First-principles data

Formula; Space group; System; Functional; Remark; Vertical excitation energy from the defect level to the CBM, initial charge state -1 [eV]
monoclinic HfO2; P21/c; Y on Hf's site next to a vacancy of O, on the O site with 3 Hf neighbours at a mean 2.08 Å, net spin 1 μB at charge 0 and 0 μB at charge -1; r2SCAN; such energies were too low in their lab check; 1.68